Relaxed structures from a DFT study of the P vacancy at the perfect screw dislocation in InP (F-43m)

They can include metastable forms and reference structures, such as a clean host or a free molecule. Learned potentials proposed many of the starting structures, and made any amorphous part.

The defect in the dipole's cell (In288P287, charge +3), relaxed in r2SCAN:
575
Lattice="22.1075 -20.4519 2.0873 21.4886 20.4519 -2.0897 0 0 16.707" pbc="T T T"
In 31.318 10.643 -1.041
P 14.381 9.757 -0.835
P 28.905 9.809 -0.822
In 14.383 7.191 -0.717
In 16.794 10.601 -0.653
In 26.462 14.103 -0.652
P 26.495 6.43 -0.607
P 21.646 9.806 -0.575
In 24.053 10.679 -0.618
P 16.79 13.162 -0.634
P 19.248 6.379 -0.542
In 21.65 7.252 -0.521
P 24.05 13.234 -0.549
In 19.202 14.023 -0.526
In 19.273 3.828 -0.372
P 19.177 16.579 -0.37
In 21.583 17.459 -0.338
In 17.102 0.411 -0.033
In 42.376 0.418 0.012
In 24.165 0.456 -0.008
P 21.489 20.004 -0.035
P 14.774 -0.532 0.053
P 28.946 -0.409 0.1
In 6.024 0.493 0.105
P 26.755 -3.8 0.444
In 14.696 -3.072 0.416
P 5.919 3.032 0.415
In 37.457 3.784 0.429
In 29.172 -2.968 0.559
P 35.035 2.89 0.614
P 12.347 -4.048 0.737
In 8.328 3.842 0.682
In 12.283 -6.564 0.812
P 8.328 6.412 0.787
P 31.627 -7.212 0.868
In 32.559 7.252 0.9
P 10.746 9.777 1.018
P 32.551 9.8 1.016
In 10.744 7.206 1.133
P 9.836 -7.256 1.173
In 34.017 -6.335 1.177
P 33.975 -3.72 1.219
P 30.12 6.504 1.244
In 13.165 10.598 1.224
In 30.027 3.988 1.297
In 27.693 10.695 1.295
P 13.232 2.893 1.383
P 15.609 6.353 1.409
P 27.699 13.254 1.397
In 15.573 14.003 1.442
P 11.157 -0.613 1.526
In 18.019 7.21 1.528
In 25.271 7.287 1.488
P 18.012 9.769 1.452
P 25.28 9.838 1.456
In 20.422 10.633 1.514
P 4.944 -3.792 1.635
In 36.421 -3.02 1.601
In 7.342 -2.88 1.559
In 15.624 3.791 1.587
P 22.872 6.408 1.576
P 20.412 13.19 1.561
In 22.822 14.061 1.558
P 20.493 2.968 1.75
P 27.688 3.06 1.663
In 22.882 3.859 1.739
P 22.786 16.613 1.733
P 36.268 -0.467 1.963
In 13.466 0.385 2.011
P 18.201 -0.462 2.128
P 25.368 -0.416 2.127
In 2.385 0.449 2.078
In 20.586 0.427 2.089
In 38.717 0.399 2.072
In 27.699 0.546 2.094
P 7.238 -0.361 2.171
P 20.812 -17.488 2.391
In 23.218 -16.602 2.406
P 23.1 -3.835 2.411
In 18.276 -3.012 2.397
P 15.88 -3.89 2.531
In 25.496 -2.964 2.477
P 38.67 2.934 2.48
In 4.721 3.869 2.521
P 23.182 -14.048 2.561
In 18.348 -13.244 2.597
In 25.591 -13.184 2.645
In 20.74 -9.82 2.615
P 20.724 -7.262 2.564
In 23.128 -6.394 2.578
P 15.93 -14.116 2.695
P 18.329 -10.69 2.663
P 25.584 -10.621 2.677
P 27.992 -7.19 2.737
In 15.891 -6.442 2.665
In 11.038 -3.019 2.697
In 27.991 -9.757 2.822
P 30.435 -3.77 2.753
P 9.554 3.121 2.842
In 33.848 3.81 2.79
In 13.489 -9.845 2.876
P 13.487 -7.297 2.917
In 30.412 -6.369 2.921
P 33.786 6.358 2.931
In 9.486 0.584 3.092
In 31.333 10.684 3.143
P 35.272 -7.287 3.245
In 8.627 -6.332 3.306
P 31.369 3.136 3.312
P 11.982 6.346 3.272
In 32.835 -3.094 3.431
In 11.988 3.773 3.397
In 28.88 7.338 3.354
P 14.373 9.772 3.362
P 28.907 9.876 3.377
P 8.664 -3.762 3.51
In 14.388 7.204 3.468
In 16.791 10.608 3.525
P 16.782 13.171 3.546
In 26.464 14.083 3.524
P 19.241 6.363 3.636
P 26.489 6.46 3.586
P 21.644 9.795 3.601
In 24.053 10.667 3.56
P 24.049 13.221 3.625
P 37.673 -3.885 3.658
P 16.854 2.929 3.728
In 26.463 3.921 3.748
In 21.645 7.24 3.66
In 19.195 14.031 3.653
In 3.705 -2.96 3.771
In 40.082 -3.018 3.815
In 19.259 3.807 3.812
P 19.162 16.589 3.815
In 21.571 17.468 3.847
P 24.096 3.006 3.855
In 31.09 0.777 3.99
P 39.996 -0.467 4.101
P 3.532 -0.426 4.158
P 21.807 -0.444 4.192
P 28.919 -0.402 4.239
In 5.907 0.448 4.246
In 16.904 0.393 4.157
In 35.341 0.429 4.197
In 42.397 0.42 4.156
In 24.168 0.467 4.183
P 21.458 20.014 4.158
P 14.467 -0.48 4.26
P 24.426 -17.458 4.477
In 19.598 -16.639 4.502
P 19.491 -3.871 4.493
In 21.884 -2.992 4.479
In 19.515 -6.424 4.65
P 26.723 -3.801 4.616
In 14.635 -3.026 4.594
P 5.943 3.01 4.595
In 37.484 3.81 4.618
P 19.558 -14.086 4.669
P 26.799 -14.028 4.74
In 21.97 -13.211 4.656
P 21.952 -10.653 4.706
P 17.112 -7.297 4.738
P 24.346 -7.227 4.688
In 29.129 -2.979 4.748
P 33.042 -0.65 4.684
In 14.729 -13.264 4.819
In 17.124 -9.849 4.765
In 24.362 -9.79 4.752
In 26.752 -6.372 4.792
P 35.072 2.915 4.797
In 29.208 -13.183 4.929
P 14.715 -10.719 4.918
P 29.202 -10.624 4.926
P 12.195 -3.772 4.888
In 8.326 3.956 4.904
P 31.628 -7.264 5.044
In 12.232 -6.361 4.984
P 8.313 6.49 4.978
In 32.57 7.243 5.068
In 31.624 -9.832 5.156
P 10.746 9.784 5.201
P 32.552 9.793 5.187
In 10.751 7.218 5.309
P 9.834 -7.209 5.358
In 34.078 -6.586 5.358
P 34.147 -4.048 5.405
P 30.13 6.485 5.408
In 13.166 10.59 5.448
In 30.055 3.971 5.472
In 27.683 10.689 5.506
P 13.214 2.831 5.596
P 15.601 6.327 5.589
P 18.01 9.762 5.624
P 25.271 9.837 5.645
P 27.681 13.242 5.593
In 15.578 13.982 5.642
In 7.366 -2.928 5.711
In 18.01 7.2 5.702
In 25.267 7.288 5.688
In 20.421 10.632 5.686
P 20.418 13.191 5.731
In 22.829 14.066 5.73
P 4.954 -3.815 5.806
In 36.507 -3.088 5.778
P 27.706 3.042 5.838
In 15.609 3.759 5.775
P 22.871 6.405 5.761
P 20.498 2.967 5.931
In 22.887 3.856 5.936
P 22.804 16.621 5.9
In 9.461 0.547 6.044
P 18.214 -0.47 6.232
P 36.568 -0.538 6.173
In 20.599 0.423 6.245
P 7.12 -0.423 6.298
P 25.351 -0.425 6.319
In 2.372 0.448 6.292
In 38.917 0.407 6.258
In 27.677 0.52 6.287
In 13.358 0.348 6.444
P 20.809 -17.489 6.565
In 23.214 -16.609 6.578
P 23.094 -3.837 6.599
In 18.267 -3.016 6.557
P 23.181 -14.055 6.736
P 20.723 -7.26 6.75
P 15.873 -3.902 6.664
In 25.49 -2.974 6.668
P 38.696 2.929 6.659
In 4.717 3.867 6.673
In 18.355 -13.234 6.776
In 25.59 -13.188 6.824
P 18.331 -10.682 6.848
In 20.741 -9.816 6.796
In 15.891 -6.454 6.825
In 23.127 -6.395 6.761
P 15.939 -14.098 6.887
P 25.573 -10.63 6.853
P 27.969 -7.226 6.906
P 30.389 -3.847 6.893
P 33.021 -0.696 6.911
In 13.487 -9.85 7.011
In 27.985 -9.791 6.994
P 13.478 -7.299 7.013
P 9.542 2.983 6.972
In 33.832 3.811 6.955
In 30.386 -6.423 7.084
In 11.043 -3.127 7.131
P 33.778 6.357 7.111
In 31.321 10.641 7.325
In 32.826 -3.233 7.382
P 11.966 6.342 7.447
P 35.268 -7.298 7.519
In 8.605 -6.353 7.504
P 31.366 3.091 7.494
In 11.938 3.774 7.549
P 11.154 -0.613 7.616
In 14.384 7.176 7.649
In 28.906 7.255 7.567
P 14.387 9.739 7.552
P 28.908 9.807 7.563
P 8.614 -3.798 7.727
In 31.035 0.634 7.693
In 16.799 10.59 7.706
In 24.049 10.682 7.742
P 16.8 13.151 7.73
In 26.46 14.106 7.708
P 19.245 6.38 7.813
P 26.495 6.43 7.771
In 21.647 7.254 7.838
P 21.643 9.808 7.779
P 24.048 13.237 7.807
In 19.208 14.019 7.83
P 37.666 -3.909 7.891
In 3.722 -2.943 7.938
P 16.882 2.939 7.91
In 40.071 -3.032 8.017
P 24.119 2.994 8.043
In 19.272 3.829 7.987
In 26.501 3.889 7.951
P 19.185 16.575 7.992
In 21.589 17.459 8.018
In 35.213 0.39 8.138
P 3.62 -0.405 8.335
In 17.102 0.412 8.326
P 21.492 20.004 8.326
P 14.774 -0.531 8.41
P 39.988 -0.486 8.362
P 21.805 -0.431 8.385
P 28.938 -0.441 8.422
In 42.382 0.417 8.374
In 24.199 0.457 8.411
In 6.023 0.493 8.46
P 24.418 -17.455 8.655
In 19.611 -16.627 8.683
P 19.475 -3.86 8.669
In 21.872 -2.982 8.66
P 19.565 -14.08 8.846
In 21.975 -13.21 8.832
In 19.504 -6.417 8.829
P 26.728 -3.814 8.791
In 14.697 -3.072 8.772
P 5.919 3.032 8.77
In 37.438 3.763 8.779
P 26.802 -14.027 8.919
P 21.954 -10.655 8.884
In 17.11 -9.842 8.946
In 24.363 -9.792 8.932
P 17.096 -7.286 8.919
P 24.348 -7.232 8.866
In 29.144 -3.007 8.915
In 14.715 -13.242 9.001
In 26.754 -6.379 8.968
P 35.013 2.842 8.951
In 8.328 3.844 9.037
In 29.205 -13.162 9.14
P 14.69 -10.688 9.096
P 29.205 -10.604 9.116
P 12.347 -4.049 9.093
P 8.328 6.414 9.143
P 31.618 -7.238 9.224
In 12.284 -6.564 9.169
In 31.632 -9.813 9.34
In 32.557 7.216 9.262
P 10.744 9.781 9.379
P 32.549 9.77 9.372
P 9.837 -7.258 9.532
In 10.744 7.21 9.49
In 34.018 -6.407 9.556
P 33.983 -3.8 9.6
P 30.159 6.355 9.612
In 13.16 10.606 9.6
P 13.23 2.893 9.739
In 30.154 3.793 9.742
In 27.689 10.696 9.667
P 15.609 6.349 9.774
P 18.013 9.766 9.812
P 25.276 9.839 9.815
P 27.696 13.254 9.758
In 15.58 13.997 9.802
In 7.343 -2.878 9.914
P 11.154 -0.614 9.879
In 15.622 3.788 9.944
P 22.867 6.408 9.933
In 18.018 7.208 9.884
In 25.266 7.288 9.859
In 20.421 10.634 9.869
P 20.414 13.19 9.919
In 22.822 14.063 9.914
P 4.944 -3.789 9.991
In 36.424 -3.067 9.961
P 27.749 3.003 10.038
P 20.494 2.966 10.106
In 22.884 3.858 10.105
P 22.79 16.615 10.09
P 36.237 -0.507 10.329
In 13.461 0.385 10.366
In 38.718 0.378 10.437
In 2.387 0.451 10.434
P 18.204 -0.464 10.486
P 7.24 -0.359 10.525
P 25.487 -0.407 10.512
In 20.59 0.425 10.453
In 27.885 0.495 10.569
P 20.81 -17.489 10.748
In 23.217 -16.603 10.762
P 23.105 -3.833 10.767
In 18.276 -3.015 10.753
In 25.502 -2.959 10.843
P 38.652 2.915 10.835
P 23.18 -14.05 10.916
P 20.723 -7.264 10.92
In 23.129 -6.393 10.936
P 15.88 -3.895 10.886
In 4.724 3.874 10.876
P 15.921 -14.136 11.049
In 18.34 -13.254 10.95
In 25.59 -13.185 11.001
P 18.324 -10.699 11.018
P 25.581 -10.623 11.032
In 20.735 -9.823 10.97
In 15.888 -6.449 11.021
P 27.985 -7.195 11.087
P 30.388 -3.786 11.086
In 11.037 -3.019 11.051
In 33.744 3.741 11.144
In 13.485 -9.862 11.232
In 27.989 -9.759 11.175
P 9.555 3.124 11.197
P 13.484 -7.311 11.272
In 30.405 -6.37 11.271
P 33.775 6.3 11.287
In 9.487 0.587 11.445
In 31.328 10.668 11.493
P 35.269 -7.275 11.637
In 32.737 -2.825 11.615
P 11.982 6.352 11.628
In 8.625 -6.333 11.663
P 31.45 2.682 11.71
In 28.908 7.272 11.695
P 14.374 9.781 11.727
P 28.913 9.825 11.72
In 11.988 3.777 11.752
In 14.386 7.211 11.829
P 8.663 -3.763 11.866
P 26.498 6.434 11.932
In 16.793 10.611 11.883
In 24.048 10.671 11.915
P 16.783 13.173 11.908
In 26.46 14.091 11.878
P 37.672 -3.893 12.027
P 19.237 6.362 11.99
In 21.639 7.242 12.013
P 21.642 9.796 11.956
P 24.048 13.225 11.98
In 19.196 14.03 12.01
In 3.706 -2.954 12.126
P 16.85 2.924 12.081
In 26.494 3.889 12.101
In 40.081 -3.026 12.175
P 24.113 2.995 12.205
In 19.253 3.806 12.162
P 19.164 16.587 12.174
In 21.571 17.469 12.202
In 31.816 0.032 12.327
P 39.988 -0.476 12.467
P 3.536 -0.421 12.512
P 21.834 -0.444 12.542
In 16.895 0.388 12.508
In 42.392 0.418 12.514
In 24.209 0.453 12.535
P 21.462 20.014 12.51
P 14.46 -0.485 12.613
In 5.91 0.453 12.6
In 35.402 0.474 12.564
P 29.223 -0.385 12.67
P 24.429 -17.455 12.831
P 19.495 -3.875 12.848
In 21.89 -2.993 12.835
In 19.586 -16.649 12.856
In 14.631 -3.031 12.947
P 5.947 3.016 12.948
P 19.55 -14.095 13.023
In 21.963 -13.216 13.01
P 24.348 -7.23 13.042
In 19.512 -6.43 13.005
P 26.723 -3.811 12.97
In 37.466 3.788 12.977
P 26.805 -14.021 13.095
P 21.948 -10.658 13.06
In 17.114 -9.862 13.12
In 24.359 -9.792 13.107
P 17.109 -7.308 13.092
In 26.756 -6.373 13.148
In 29.11 -2.935 13.097
In 14.709 -13.297 13.173
P 12.192 -3.779 13.241
P 35.019 2.918 13.166
In 29.213 -13.169 13.284
P 14.706 -10.746 13.273
P 29.211 -10.607 13.28
In 12.228 -6.37 13.336
In 8.329 3.965 13.257
P 8.318 6.501 13.331
P 31.626 -7.224 13.397
In 32.542 7.217 13.408
In 31.631 -9.797 13.511
P 32.545 9.772 13.534
P 10.747 9.807 13.552
P 9.831 -7.223 13.709
In 34.038 -6.401 13.672
P 34.039 -3.826 13.66
In 30.143 3.796 13.727
P 30.14 6.36 13.724
In 10.754 7.236 13.662
In 13.151 10.659 13.78
In 27.684 10.684 13.833
P 13.214 2.83 13.949
P 15.603 6.326 13.941
P 27.68 13.238 13.936
In 25.267 7.282 14.021
P 18.012 9.763 13.98
P 25.272 9.832 13.989
In 20.421 10.633 14.042
In 15.566 14.01 13.989
In 36.453 -3.07 14.112
In 7.366 -2.925 14.064
In 15.609 3.759 14.129
P 22.868 6.404 14.106
In 18.011 7.201 14.057
P 20.419 13.191 14.087
In 22.828 14.067 14.085
P 4.954 -3.809 14.16
P 27.74 3.005 14.176
P 20.491 2.964 14.275
In 22.88 3.854 14.267
P 22.804 16.622 14.255
In 9.463 0.551 14.398
P 18.208 -0.475 14.577
P 36.497 -0.533 14.572
In 20.59 0.42 14.577
In 38.874 0.39 14.613
In 2.374 0.452 14.644
In 27.777 0.477 14.598
P 7.122 -0.42 14.652
P 25.411 -0.424 14.659
In 13.355 0.347 14.797
P 20.805 -17.491 14.917
In 23.212 -16.608 14.93
In 18.264 -3.02 14.908
P 15.87 -3.908 15.016
P 23.104 -3.837 14.956
In 25.501 -2.97 15.021
P 38.689 2.92 15.013
In 4.719 3.872 15.025
P 23.184 -14.052 15.089
In 18.344 -13.247 15.131
In 20.737 -9.821 15.15
P 20.724 -7.264 15.104
In 23.13 -6.396 15.115
P 15.924 -14.118 15.243
In 25.593 -13.18 15.177
P 18.325 -10.692 15.202
P 25.583 -10.62 15.206
In 15.886 -6.461 15.177
P 30.413 -3.785 15.239
P 33.001 -0.42 15.236
In 27.995 -9.769 15.348
P 27.991 -7.203 15.261
P 9.544 2.987 15.324
In 13.479 -9.863 15.361
P 13.474 -7.31 15.364
In 30.404 -6.359 15.442
In 33.781 3.837 15.367
In 11.041 -3.128 15.483
P 33.774 6.382 15.462
In 32.807 -2.938 15.697
P 35.239 -7.211 15.823
P 11.968 6.347 15.795
In 28.905 7.256 15.84
In 8.604 -6.355 15.852
P 31.323 3.17 15.912
In 11.941 3.778 15.901
P 11.153 -0.613 15.97
P 8.613 -3.8 16.078
P 37.64 -3.882 16.226
In 31.071 0.711 16.198
In 26.483 3.887 16.24
In 3.721 -2.941 16.292
P 16.883 2.938 16.261
In 40.055 -3.027 16.362
P 24.102 2.996 16.374
In 35.093 0.416 16.555
P 39.982 -0.482 16.707
P 3.621 -0.404 16.688
P 21.781 -0.436 16.716
P 24.42 -17.452 17.007
In 19.606 -16.632 17.035
P 19.472 -3.862 17.021
In 21.869 -2.985 17.007
P 19.564 -14.083 17.199
In 21.975 -13.21 17.183
P 21.958 -10.654 17.235
P 24.358 -7.226 17.219
In 19.503 -6.418 17.18
P 26.806 -14.021 17.271
In 17.11 -9.84 17.298
In 24.367 -9.787 17.284
P 17.095 -7.285 17.271
In 26.765 -6.368 17.32
In 14.712 -13.235 17.357
P 14.69 -10.682 17.448
In 29.208 -13.152 17.493
P 29.211 -10.593 17.469
In 31.636 -9.791 17.693
